DFT results

DFT (r2SCAN) predicts that Cu2GaNi2 in C2/m has a hyperbolic spectral bandwidth Δ(ħω) of 0.00 eV and an average interband ε₂ between 800 and 2500 nm of 21.

r2SCAN+rVV10 predicts that Ca2PSb2Sc2 in I4/mmm has an absorption cross section per unit volume of a small sphere in water from 400 to 700 nm of 11 μm²/μm³ and an absorption cross section per unit volume of a small sphere in water from 700 to 1350 nm of 5.0 μm²/μm³.

r2SCAN shifted to the HSE06 gap gives K2MgH4 in I4/mmm an optical absorption edge at 1 μm⁻¹ (direct transitions only) of 4.93 eV, a calculated absorption onset relative to the band gap of 0.42 eV, an optical absorption edge at 10 μm⁻¹ (direct transitions only) of 5.27 eV, an α at 589 nm (direct transitions only) of 0.00 per μm and an ideal solar cell efficiency for a 0.5 μm thick absorber with direct absorption only of 0.0 %.

r2SCAN+rVV10 shifted to the HSE06 gap gives C20H40CoN4O12 in P-1 a refractive index for 589 nm light polarised at an angle of 17° to the b-axis of 1.55, a real part of the refractive index at 589 nm with the electric field 23° off the a axis of 1.58 and a principal refractive index at 589 nm (axis inclined 31° to c) of 1.71.

DFT (r2SCAN) gives Cu3Pr3Sb4 in I-43d a bulk elastic modulus of 77 GPa.

DFT (r2SCAN) predicts that Cd2IrNa3O6 in C2/m has a density of electronic states at εF of 0.078 per eV per atom.

DFT (r2SCAN) gives Ag2Mg9Sr3 in Immm an intraband plasma frequency of 4.28 eV, a root-mean-square Fermi velocity of 5.57 ×10⁵ m/s, a figure of merit ρ0λ of 16.5 ×10⁻¹⁶ Ω m², a minimum plasma frequency of 3.60 eV, a maximum Drude plasma frequency of 4.65 eV and a product of resistivity and electron mean free path along the most favourable axis of 14.5 ×10⁻¹⁶ Ω m².

r2SCAN+U predicts that Nd2NiO4 in I4/mmm has a bulk elastic modulus of 170 GPa.

DFT (r2SCAN) predicts that Ca3GaN3 in Cmce has a formation energy relative to the convex hull of 61 meV per atom, an E_coh of 4.25 eV per atom and a calculated density of 3.78 g/cc.

DFT (r2SCAN) predicts that BaCa2SrZn in P4/mmm has an unscreened plasma energy of the conduction electrons of 2.51 eV, a smallest principal value of unscreened ħω_p of 2.43 eV, a position of the lowest plasmon resonance of 3.93 eV, a width of the transparency window above the plasmon of 0.00 eV, a localized surface plasmon resonance quality factor −ε1/ε2 at 633 nm of 0.77 and a percentage of solar radiation absorbed by an opaque slab of 39 %.

hybrid DFT (HSE06) predicts that Fr2HgF5 in P4/mmm has a calculated Eg^dir of 1.64 eV and a calculated electronic band gap Eg with SOC included of 1.64 eV.

DFT (r2SCAN) predicts that Cs2O12PaTe3 in R-3m has an average net Bader charge per Cs atom of 0.91 e, an average net Bader charge per Pa atom of 3.00 e, an average net Bader charge per Te atom of 3.32 e and an average net Bader charge per O atom of -1.23 e.